Computed values

crystal	method	remark	Cahill minimum lattice thermal conductivity at 300 K [W/mK]	high-T Cahill-Watson-Pohl minimum thermal conductivity [W/mK]	longitudinal sound speed c$_{L}$ [km s⁻¹]	transverse sound speed c$_{T}$ [km s⁻¹]
a-Ta$_{2}$O$_{5}$-HfO$_{2}$ (47.1 mol% Ta$_{2}$O$_{5}$, balance HfO$_{2}$)	r2SCAN+rVV10	a learned potential made the glass	0.76	0.81	4.01	2.21